Ag3UI2Cl6 (C2/m) | r²SCAN+U | energy of formation -1.1 eV per atom
Ti5P2 (C2/c, #15) | r2SCAN meta-GGA | energy of formation -0.9 eV per atom
Sc4RhGa2Al (R-3m, #166) | r2SCAN meta-GGA | energy of formation -0.7 eV per atom
Y2MgMnC (P4/mmm, #123) | r2SCAN meta-GGA | energy of formation -0.3 eV per atom
β-RbSiH3 | r2SCAN meta-GGA | energy of formation -0.2 eV per atom
α-OsP4 (P21/c, #14) | r2SCAN meta-GGA | energy of formation -0.4 eV per atom
Nb2Ru2Zn (Cmcm, #63) | r2SCAN meta-GGA | energy of formation -0.2 eV per atom
La6PdAu2C (P21/c, #14) | r2SCAN meta-GGA | energy of formation -0.6 eV per atom
C16H28N2O5 (P1, #1) | r²SCAN+rVV10 | energy of formation -0.3 eV per atom
LaAcO2Te (I4mm, #107) | r2SCAN meta-GGA | energy of formation -3.3 eV per atom
Re3As7 (Im-3m) | r2SCAN meta-GGA | energy of formation -0.1 eV per atom [measured: formation enthalpy = -95.395 kJ/mol (single crystal, 298.15 K)]
Ba8Ge2Si (C2/m, #12) | r2SCAN meta-GGA | energy of formation -0.4 eV per atom
BiRu2O7 (I212121, #24) | r2SCAN meta-GGA | energy of formation -1.0 eV per atom
CoPdPt2 (R3m, #160) | r2SCAN meta-GGA | energy of formation -0.1 eV per atom
V2Cr3Si3 (Ibam) | r2SCAN meta-GGA | energy of formation -0.4 eV per atom
Sc6SbSe4 (Cmcm, #63) | r2SCAN meta-GGA | energy of formation -1.5 eV per atom
C20H26N4 (P-1, #2) | r²SCAN+rVV10 | energy of formation -0.1 eV per atom
ScNi6Si6 (P6/mmm, #191) | r2SCAN meta-GGA | energy of formation -0.5 eV per atom
CrTa2O6 (P21/c, #14) | r²SCAN+U | energy of formation -2.9 eV per atom
CsVMoF6 (Imma) | r²SCAN+U | energy of formation -3.0 eV per atom
Rb3Ag2Cl5 (Immm, #71) | r²SCAN+rVV10 | energy of formation -1.6 eV per atom
La2Ni4ZnGe3 (P-4m2, #115) | r2SCAN meta-GGA | energy of formation -0.6 eV per atom
Tl2Cr2TaSe6 (C2/m, #12) | r²SCAN+rVV10 | energy of formation -0.7 eV per atom
Sr4Nb2O9 (P-1, #2) | r2SCAN meta-GGA | energy of formation -3.2 eV per atom
TiTa6Ru2 (C2/m) | r2SCAN meta-GGA | energy of formation -0.3 eV per atom
CdOH (C2/m) | r²SCAN+rVV10 | energy of formation -0.9 eV per atom
Nb2MoIr (P4/mmm, #123) | r2SCAN meta-GGA | energy of formation -0.3 eV per atom
L21 Fe2NbGa | r2SCAN meta-GGA | energy of formation -0.1 eV per atom
CuVCl4 (P2/m, #10) | r²SCAN+U+rVV10 | energy of formation -1.2 eV per atom
LaRuIn4 (Cmcm, #63) | r2SCAN meta-GGA | energy of formation -0.4 eV per atom
EuPd3B (Pm-3m, #221) | r2SCAN meta-GGA | energy of formation -0.5 eV per atom
Ra2OCl2 (Ibam, #72) | r²SCAN+rVV10 | energy of formation -2.9 eV per atom